{"compound": "ordered RhSn0.75Si0.25", "space_group": "No. 6", "method": "r2SCAN", "electric field gradient V_zz at Si [×10²¹ V/m²]": 2.30, "quadrupole asymmetry parameter for silicon": 0.60}
{"compound": "HgO4U", "space_group": "No. 65", "method": "r2SCAN+rVV10", "second-order elastic constant C44 [GPa]": 49.7, "second-order elastic constant C55 [GPa]": 19.5, "second-order elastic constant C66 [GPa]": 2.5}
{"compound": "Ag2MnCl4", "space_group": "I-42m", "method": "r2SCAN+U+rVV10", "electron density-of-states effective mass [m0]": 0.40, "effective density of states at the conduction band edge at 300 K [cm^-3]": 6.5e+18, "energy offset of the next same-spin conduction band [eV]": 1.45, "m_h [m0]": 3.6, "hole density-of-states effective mass [m0]": 4.9, "N_V (300 K) [cm^-3]": 2.7e+20}
{"compound": "Au2BaGaMg", "space_group": "No. 119", "method": "r2SCAN", "second-order elastic constant C11 [GPa]": 70.8, "second-order elastic constant C12 [GPa]": 54.3, "second-order elastic constant C13 [GPa]": 47.1, "second-order elastic constant C33 [GPa]": 66.3, "second-order elastic constant C44 [GPa]": 26.2, "second-order elastic constant C66 [GPa]": 11.1}
{"compound": "AuMg3Zn8", "space_group": "No. 160", "method": "r2SCAN", "electronic DOS at the Fermi energy [per eV per atom]": 0.24}
{"compound": "NiZn8", "space_group": "No. 139", "method": "r2SCAN", "closest Zn–Zn contact distance [Å]": 2.61, "shortest Ni–Zn bond length [Å]": 2.62}
{"compound": "AgO4Te", "space_group": "No. 29", "method": "r2SCAN", "convex hull distance ΔE_hull [meV/atom]": 15, "crystal binding energy relative to isolated atoms [eV per atom]": 3.46, "density [g/cc]": 6.80, "heat of formation with spin-orbit effects included [eV per atom]": -0.698}
{"compound": "indium fluoride", "space_group": "No. 62", "method": "r2SCAN + spin-orbit coupling", "magnitude of the valence-band spin splitting [meV]": 0.00, "linear-in-k valence-band spin-splitting parameter [eV Å]": 0.00, "SOC-induced conduction-band spin splitting [meV]": 0.00, "k-linear conduction-band spin-splitting coefficient [eV Å]": 0.00}